First-principles data

HSEsol gives Al2SrAs2 (space group R-3m) a calculated direct gap Eg,dir of 1.134 eV.
SevenNet-0 (machine-learned potential) predicts that Au8Pt3 (space group C2/m) has a polycrystalline shear modulus in the Voigt-Reuss-Hill approximation of 18.65 GPa, a modulus of elasticity (Hill average) of 53.93 GPa, an isotropic Poisson ratio (VRH) of 0.446, a longitudinal sound velocity vl (polycrystalline) of 3.179 km s⁻¹, a speed of sound (shear waves, polycrystal) of 0.997 km s⁻¹ and a Debye temperature (elastic) of 130.5 K.
BEEF-vdW predicts that Sc8AsPBi6 (space group Immm) (+1% biaxial strain in (100), no Poisson relaxation) has a density of states N(E) averaged over approximately EF ± 0.4 eV of 0.316 states/eV per atom, a strain energy of 2.147 meV atom⁻¹ and an average in-plane stress (tensile positive) of 1.341 GPa.
rVV10 predicts that C10H16N2O3Se4 (space group C2/c) has a formation energy from the elements of -0.1 eV per atom.
PBEsol gives Si2SO3 (space group Cc) (P1 order with 54% unlike pairs) a total energy with respect to the C2 configuration with 54% unlike-atom pairs of -6.966 meV atom⁻¹.
MACE-MPA-0 (machine-learned potential) gives Sb2GaPAs2 (space group Imm2) (remark: doubtful: it relaxed to a cell whose proportions differ from the given one's by over 8%) a formation energy from the elements of 0.0 eV per atom.
r2SCAN predicts that Li2MgSiS2Se2 (space group Pm) (Pm-ordered, unlike-pair fraction 50%) (remark: doubtful: it includes the strain energy of another functional's geometry) has an energy relative to the C2 ordering of 5.897 meV atom⁻¹.
PBEsol+DMFT predicts that AlPt2Ti (space group Fm-3m) has a calculated bandgap of 0.0 eV.
r2SCAN gives AlCrZr4N2 (space group P-6m2) (remark: doubtful) a formation energy from the elements of -0.9 eV per atom.
HSE06+D3(BJ) predicts that CH4As2Te (space group P21/c) has a formation energy from the elements of 0.6 eV per atom.
PBEsol predicts that La3LuIn4 (space group P4/mmm) has a theoretical density of 7.779 g/cm^3, an average nearest-neighbor distance ⟨dNN⟩ of 3.287 angstrom, an a of 3.771 angstrom, a c lattice constant of 15.78 angstrom and a ⟨d⟩ from the Lu site to its 8 NNs of 3.150 angstrom.
HSE06+D3(BJ) predicts that UNCl (space group P4/nmm) has a largest atomic spin magnetic moment of 1.601 Bohr magnetons.
TM predicts that SO2 (space group Aea2) (at 0.5 GPa) has a calculated direct gap Eg,dir of 3.568 eV.
HSE06 gives NiCoRu6Mo4 (space group Cm) (ε_[001] = +0.75%, uniaxial) a density of states N(E) averaged over approximately EF ± 0.4 eV of 0.729 states/eV per atom.
HISS gives CuNb8 (space group I4/mmm) a mean atomic volume of 17 Å³/atom.
r2SCAN predicts that Ga3Al2As4Sb (space group Cm) (on the lattice of Ga3Al2P4Sb) has an electron effective mass m* of 0.33 m_e.
r2SCAN gives Ag3Ni12Co (space group P4/mmm) a single-crystal elastic constant C13 of 155.7 GPa, a single-crystal elastic constant C33 of 246.9 GPa, a single-crystal elastic constant C44 of 110.5 GPa, a largest atomic spin magnetic moment of 2.119 Bohr magnetons, an isotropic Poisson ratio (VRH) of 0.314 and a longitudinal sound velocity vl (polycrystalline) of 5.503 km s⁻¹.
PET-OMat-S (machine-learned potential) predicts that Al2Ni5Co (space group I4/mmm) has a lowest ω_opt(Γ) (< 0 if imaginary) of 131.6 cm⁻¹.
r2SCAN+SOC predicts that C6H6Cl6FeO9Ru2 (space group P-1) (under 1.5 GPa pressure) has a magnetic moment per atom of 0.1 μB per atom.
PBEsol predicts that Ba4SiGe3 (space group Cm) (ε_[010] = -1.6%, uniaxial) has a mean atomic volume of 31 Å³/atom.
HSE06 gives SnLi4SiS6 (space group P1) (ε_[100] = +1.5%, uniaxial) a calculated direct gap Eg,dir of 3.620 eV, an optical transition energy (median) of 7.943 eV, a strain energy of 0.693 meV atom⁻¹ and a uniaxial stress (tension positive) of 0.760 GPa.
HSE06 predicts that In2Cu3 (space group P-3m1) (remark: doubtful: it includes the strain energy of another functional's geometry) has a formation energy from the elements of 0.0 eV per atom.
PBEsol+DMFT gives CaMgCo4 (space group F-43m) (+1.5% uniaxial strain along [001], other dimensions held) a largest paramagnetic-state d-shell local moment at long times of 0.729 Bohr magnetons, a largest instantaneous d-shell moment m_inst of 1.528 Bohr magnetons and a quasiparticle mass enhancement 1/Z of 2.470.
CHGNet 0.3.0 (machine-learned potential) gives Np2Pd2In (space group P4/mbm) (remark: not the ground state; doubtful: it relaxed to a cell whose proportions differ from the given one's by over 8%) a single-crystal elastic constant C44 of 17.02 GPa, an isotropic Poisson ratio (VRH) of 0.428, a longitudinal sound velocity vl (polycrystalline) of 3.084 km s⁻¹, a speed of sound (shear waves, polycrystal) of 1.095 km s⁻¹ and a Debye temperature (elastic) of 130.9 K.